First-principles data

## reaction RhCp(CO)2* → Rh(CO)2* + (Cp)* on Rh(111) precovered with 5.7 NH per nm², simulation cell of 1.57 nm² in the surface plane
r²SCAN+rVV10//rev-vdW-DF2 results
remark: the same calculation in rev-vdW-DF2 missed its lab check on clean surfaces' barriers; the barrier may be too high, as the path starts above the reactants' lowest state; DFT didn't follow the whole path; the slab's lower magnetic state isn't used; the clean surface's value is doubtful; it binds differently on the clean surface
transition-state energy relative to that on the clean surface, both referenced to the gas phase: 1.28 eV

## SiGe etching in water (cluster Si(GeH3)(OH)2-GeH3, Si-Ge bond broken by 2 HF), 3 additional explicit water molecules, 1 M preassociated etchant, associative pathway
ωB97M-V/SMD//B3LYP-D4 results
remark: this method missed its lab check; ωB97M-V's barriers for Ge and SiGe are far above those from measured etch rates
Gibbs free energy of activation ΔG‡ at 25 °C for the greatest climb from the reactants or any previously reached minimum: 63.1 kJ mol⁻¹
per-bond log10 TST rate (rate in s⁻¹) for 1 M preassociated etchant at T = 25 °C: 1.7

## gaseous IO, name: iodine monoxide
B2GP-PLYP-D3(BJ)//ωB97X-D3(BJ) results
adiabatic ionisation energy: 9.53 eV

## amorphous SiO2 with 4.1 OH/nm², reaction [C4H10O3P]* + Mo(cht)(CO)3 → [C4H10O3P]Mo(cht)(CO)2* + CO (Mo(cht)(CO)3 = tricarbonyl(cycloheptatriene)molybdenum) at a full inhibitor layer of butylphosphonic acid (bound by BuPO3H2 + OH* → PC4H10O3* + H2O; 3.4 per nm²), less one molecule per cell,, lateral cell area: 1.45 nm²
ωB97M-V//r²SCAN+rVV10 results
remark: not checked against measurements; an unconfirmed saddle; one patch of a glass that a learned potential made; the slab has a lower form
ΔETS (vs. separated reactants): 0.50 eV
activation barrier from the adsorbed state: 1.28 eV